First-principles data

At the PBEsol on HSE06 geometries level, the mean line of the regular In atoms inside the amorphous In3GaZn2O8 in a stack of amorphous Al2O3 on an amorphous In3GaZn2O8 substrate (remark: one small model of the interface) shows a SD of the initial-state In 3d CLS over atomic sites of 0.25 eV.